Computed values

a-InZnO (In:Zn = 5:1), Zn atom (neighbours O at 1.99, 2.00 and 2.06 Å; H at 1.62 Å; nearest metal In at 3.13 Å; 1.62 Å from the defect) at an O vacancy holding one H (charge +1; as H on metal; the missing O was bonded to 2 In and 1 Zn; nearest metals Zn at 1.9 Å, In at 2.2 Å, In at 2.6 Å, Zn at 2.7 Å and In at 3.3 Å)
functional: r2SCAN
remark: not checked against measurements; a learned potential made the glass; includes a lasting rearrangement of the glass; without the cell's charged background, about 0.2 eV higher per unit of positive charge; with the core hole its sign may differ
Zn 1s binding energy shift without final-state effects, relative to the Zn average in the defect-free film: 0.66 eV
Zn 1s binding energy shift in the initial-state approximation, relative to the same atom without the defect: 0.75 eV

clean TiN(100) surface, Ga atom (in C4H10Ga; bonded to 2 C, and to N and Ti of the surface) of the adsorbed product of the step GaEt3 → GaEt2* + Et*, surface coverage 0.86 nm⁻²
functional: RPBE ΔSCF on r2SCAN+rVV10 geometries
remark: its lab check passed, but had no case like this; its calibration, in a metal, may not carry over; the product may have lower forms
BE(Ga 2p3/2) relative to the Fermi edge with single-line experimental calibration: 1116.22 eV

an O vacancy with added H near the interface of amorphous Al2O3 on amorphous SiO2, 2.1 Å into the amorphous Al2O3 from interface 1
functional: HISS
remark: one site in one model; the passivant doesn't stay bonded at the defect; an unsure charge correction; its depth differs with its charge; the same calculation in HSE06 missed its lab check
(+3/+1) charge transition level above the VBM of amorphous Al$_2$O$_3$: 2.94 eV

reaction Sc(Me-amd)3* → Sc(Me-amd)2* + Me-amd* on Al/Sc-terminated Al3Sc(111) precovered with 2.0 Me-amd per nm², 2.03 nm² cell, Me-amd: N,N'-dimethylacetamidinate
functional: RPBE//rev-vdW-DF2
remark: the layer rearranges into a higher form than its reference, and a lower one may exist; any barrier to entering the layer is left out
E$_{TS}$ relative to the gas-phase reactant: 3.64 eV

tetragonal MgZnSe$_2$ (#115), P dopant on a Se site (P$_{\mathrm{Se}}$), ordered alloy, chemical potentials referenced to the elemental phases
functional: rev-vdW-DF2 with HSE06 band edges
remark: not checked against measurements
E$_{form}$ (E$_F$ at midgap): 2.00 eV
stable charge state q at midgap E$_F$: -1 e

cubic RuSi (#221), isolated 2.27 nm thick (110) slab, 11-layer slab at 300 K, current in the [1-10] direction
functional: RPBE on rescaled r2SCAN geometries
remark: not checked against measurements
ballistic conductance normalised to width: 13.4 G₀/nm
ballistic conductance per unit cross-sectional area: 0.453 ×10¹⁵ S/m²
area-normalized ballistic conductance relative to bulk: 1.03
conductivity ratio σ/σ$_{bulk}$ assuming equal, constant relaxation times: 0.803

a-InGaO (In:Ga = 1:2), In atom (bonded to 5 O; 3.17 Å from the defect) at interstitial H (charge -1; as H on metal; nearest metals Ga at 1.6 Å, Ga at 2.0 Å, Ga at 2.9 Å, Ga at 3.0 Å and In at 3.1 Å)
functional: r2SCAN
remark: such values missed their lab check, which had only other elements; a learned potential made the glass; usually not the lowest form at this charge
nuclear quadrupole interaction constant C_Q(¹¹⁵In): -199 MHz
EFG asymmetry parameter η: 0.89

amorphous HfO$_2$ with a surface OH density of 6.7 nm⁻², band of the antisymmetric Hf-O stretch of O bonded to two Hf (mixed with the bend of OH bonded to two Hf; one mode per cell) at the reacting site after the step O-H* + HfCl4 → O-HfCl3* + HCl, 1.2 nm² supercell
functional: r2SCAN+rVV10
remark: one small patch, and a learned potential made the glass; the product may have lower forms
bond length averaged over the stretching bonds: 1.906 Å
Cartesian harmonic force constant k coupling the two atoms along their bond: 23.8 eV/Å²
relative weight of the specified vibration in the band: 59 %